First-principles data

r2SCAN+rVV10 predicts that a freestanding ZrO2 membrane with (-111) faces and 5 cation layers, derived from the monoclinic P21/c polymorph (1 O removed per 44 Å² of each surface, with 2 Cl added in place of each) (remark: not checked against measurements) has a surface stress along the cell's 6.76 Å edge (positive if tensile) of 0.80 N/m, a surface stress perpendicular to the cell's 6.76 Å edge (positive if tensile) of 1.52 N/m and a magnitude of the shear surface stress along the cell's 6.76 Å edge of 0.04 N/m.